First-principles data

r2SCAN+rVV10 predicts that the reaction O-H* + Hf(MeCp)2Me(OMe) → O-Hf(MeCp)2Me* + MeOH (Hf(MeCp)2Me(OMe) = methoxo(methyl)bis(methylcyclopentadienyl)hafnium) at a full inhibitor layer of (dimethylamino)trimethylsilane (bound by SiMe3(NMe2) + H* → SiC3H9* + C2H7N; 2.8 per nm²), less one molecule per cell, on a-SiO2 with an OH site density of 4.1 sites/nm² (1.45 nm² cell) (remark: not checked against measurements; one patch of a glass that a learned potential made; the separated products may be too high; the slab has a lower form) has an E(separated products) − E(separated reactants) of 0.29 eV.

HSE06 predicts that amorphous InGaZnO4 of low density (4.75 g/cm³) (remark: a learned potential made the glass; not checked against measurements) has a mean m_e* of 0.329 mₑ.

CCSD(T)//ωB97X-D3(BJ) predicts that dissociative electron ionisation of an isolated HI molecule into I⁺, neutral H and 2 outgoing electrons (remark: not checked against measurements) has a thermochemical onset at 0 K of 13.22 eV.

r2SCAN predicts that an O atom (bonded to 4 In; 3.61 Å from the defect) at an O vacancy holding two H (charge +2; as one H on metal and a hydroxyl; the missing O was bonded to 2 In and 2 Zn; nearest metals In at 2.0 Å, Zn at 2.2 Å, In at 2.4 Å, Zn at 2.7 Å and Zn at 3.1 Å) in amorphous mixed oxide of indium, gallium and zinc in the atomic proportions 3:1:1 (remark: not checked against measurements; a learned potential made the glass; without the cell's charged background, about 0.2 eV higher per unit of positive charge; with the core hole its sign may differ) has an O 1s XPS binding energy shift (initial-state approximation) referenced to the mean of all O sites in the defect-free film of 0.42 eV and an initial-state ΔBE(O 1s) vs. the same atom without the defect of 0.15 eV.

r2SCAN gives hcp ruthenium (remark: not checked against measurements) a fraction of the Fermi surface area on open sheets of 42 %, a S_e,closed/S_FS (area ratio, closed electron pockets to total Fermi surface) of 45 % and a relative Fermi surface area of closed hole-like pockets of 13 %.

r2SCAN ΔSCF on r2SCAN+rVV10 geometries gives a Si atom (in C3H9Si; bonded to 3 C, and to O of the surface) of reacted SiMe3(NHSiMe3) (split into C3H9Si (on O) and C3H10NSi (on Hf)) on clean m-HfO2(-111) (coverage 0.76 per nm²) (remark: its lab check passed, but had no case like this; other products may be lower) an E_B(Si 2p3/2) (adsorbate-free surface E_vac = 0, calibrated to one experimental line) of 106.16 eV.

HSE06-D3(BJ)//r2SCAN+rVV10 predicts that the reaction Si2H6(g) → SiH3* + SiH3* (dissociative adsorption) at the two atoms of one dimer (bare Si and bare Si) on H-terminated Si0.75Ge0.25(001)-(2×1) apart from the reaction site (2.41 nm² cell) (remark: r2SCAN+rVV10 missed its lab check on barriers; one random arrangement of the alloy) has an activation barrier relative to the adsorbed state of 0.36 eV, an apparent activation energy (TS relative to the separated reactants) of -0.27 eV, an energy barrier of the reverse step of 2.60 eV and an overall kinetic barrier (largest cumulative energy climb between any state and a later one) of 0.36 eV.

PBEsol at r2SCAN's lattice predicts that Sb on Si's site next to interstitial H in diamond cubic Si (space group Fd-3m) (charge 0, C3v symmetry, local vibrational mode: the 2nd highest of 2, a bend or wag of H across its bond to Si, 2-fold degenerate) has a harmonic vibrational frequency (64-site supercell, single k-point) of 777 1/cm.